Computed values

Within LAK on r²SCAN geometries, a Zn atom (bonded to 4 O and 1 H; to 4 O without the defect; 1.89 Å from the defect) at an O vacancy holding one H (charge +1; as H on metal; the missing O was bonded to 2 Ga and 1 Zn; nearest metals Zn at 1.9 Å, Ga at 1.9 Å, Ga at 1.9 Å, Ga at 3.2 Å and Ga at 3.4 Å) in amorphous InGaZnO_x (In/Ga/Zn molar ratio 1/1/4) (remark: such values missed their lab check; a learned potential made the glass) is found to have a quadrupole coupling C_Q of ⁶⁷Zn of -15.8 MHz.
Within DFT-r2SCAN, a Zn atom (bonded to 3 O; 3.50 Å from the defect) at an O vacancy holding one H (charge +1; as H on metal; the missing O was bonded to 2 In and 2 Zn; nearest metals Zn at 1.8 Å, Zn at 1.9 Å, In at 2.0 Å, In at 2.6 Å and In at 3.7 Å) in amorphous In-Ga-Zn oxide (In:Ga:Zn = 4:2:3) (remark: such values missed their lab check; a learned potential made the glass) is found to have a quadrupole coupling C_Q of ⁶⁷Zn of 47.9 MHz and a field-gradient asymmetry η of 0.34.